Calculated properties

| Formula | Space group | Functional | Result |
|---|---|---|---|
| Sr<sub>2</sub>PtZnN (strontium platinum zinc nitride) | P4/mmm, no. 123 | MACE-MPA-0 (machine-learned potential) | wavenumber of the lowest-lying optical phonon at the Brillouin zone centre (negative if imaginary) 24.02 1/cm |
| Mg2CdZnTe4 | Pmm2 | DFT-HSE06 | V/N 32.8 A^3/atom |
| As<sub>2</sub>SO<sub>6</sub> | C2/c, no. 15 | DFT-PBEsol | wavenumber of the lowest-lying optical phonon at the Brillouin zone centre (negative if imaginary) 58.57 1/cm; orientationally averaged electronic relative permittivity ε<sub>r</sub>,∞ 3.595; orientationally averaged refractive index in the long-wavelength limit 1.896 |
| ordered Al<sub>0.5</sub>Ga<sub>0.5</sub>As<sub>0.5</sub>Sb<sub>0.5</sub> | R3m, no. 160 | PET-OMAD-S (machine-learned potential) | G<sub>VRH</sub> 30.98 GPa; E<sub>VRH</sub> 78.13 GPa; C<sub>11</sub> 98.03 GPa; C<sub>12</sub> 30.91 GPa; C<sub>13</sub> 30.62 GPa; C<sub>33</sub> 110.4 GPa |